- BiSbS3, two-dimensional crystal, -0.75% uniaxial strain in its plane, at right angles to a shortest lattice vector: PET-OMat-S (machine-learned potential) strain energy 0.272 meV per atom, uniaxial membrane stress (negative in compression) -0.433 N/m
- tetradymite-type Sb2SeTe2 in R-3m, +1.6% biaxial strain in the (0001) plane: PBE+D3(BJ) strain energy 3.590 meV per atom, mean in-plane normal stress in the tension-positive convention 1.202 GPa
- MnP-type NiSi in Pnma, -1% biaxial strain in the (010) plane: PBEsol strain energy 1.445 meV per atom, mean in-plane normal stress in the tension-positive convention -1.919 GPa
- ordered Mn2Ga0.5Al0.5B2 in Cmmm, +2% biaxial strain in the (010) plane, other dimensions held: PBEsol (remark: doubtful) strain energy 11.60 meV per atom
- Ba2Bi2O2Se3 in C2/m, +0.75% uniaxial strain along [010]: PET-MAD-S 1.6 (machine-learned potential) strain energy 0.311 meV per atom, uniaxial stress (tension positive) 0.486 GPa
- ordered Sb2S1.5Te1.5 in C2/m, +2% biaxial strain in the (001) plane: MACE-MPA-0+D3(BJ) (machine-learned potential) strain energy 2.904 meV per atom, mean in-plane normal stress in the tension-positive convention 0.781 GPa
- CrN in P-6m2, +2.25% shear strain between [1-100] and [11-20]: CHGNet 0.3.0 (machine-learned potential) strain energy 0.855 meV per atom, shear stress 1.595 GPa
- RhCo11 in Pmm2, +4.5% biaxial strain in the (100) plane: MACE-MPA-0 (machine-learned potential) strain energy 48.38 meV per atom, mean in-plane normal stress in the tension-positive convention 14.38 GPa
- KTaO3 in Pm-3m, +2% biaxial strain in the (001) plane, other dimensions held: rSCAN strain energy 15.59 meV per atom, mean in-plane normal stress in the tension-positive convention 9.725 GPa
- SiC in P63mc, +0.8% biaxial strain in the (0001) plane: PBE strain energy 2.340 meV per atom, mean in-plane normal stress in the tension-positive convention 4.482 GPa
- Zr4CdAlC2 in P-6m2, -1.5% biaxial strain in the (0001) plane: PET-OMAD-S (machine-learned potential) strain energy 5.931 meV per atom, mean in-plane normal stress in the tension-positive convention -3.661 GPa
- Ta4WTi2C7 in Cm, -2.4% biaxial strain in the (001) plane: PBE strain energy 25.86 meV per atom, mean in-plane normal stress in the tension-positive convention -16.32 GPa
- diopside (CaMgSi2O6) in C2/c, -2% biaxial strain in the (001) plane: PET-OMat-S (machine-learned potential) strain energy 6.065 meV per atom, mean in-plane normal stress in the tension-positive convention -4.502 GPa
- SnTiS2Se2 in P3m1, +1% biaxial strain in the (0001) plane: rVV10 strain energy 1.898 meV per atom, mean in-plane normal stress in the tension-positive convention 1.280 GPa
- FePtPdNi in Pmmm, -2.4% biaxial strain in the (010) plane: EAM (force field) strain energy 9.130 meV per atom, mean in-plane normal stress in the tension-positive convention -4.950 GPa
- FeB-type TiSi in Pnma, +0.8% uniaxial strain along [001]: MACE-MPA-0 (machine-learned potential) strain energy 0.679 meV per atom, uniaxial stress (tension positive) 1.856 GPa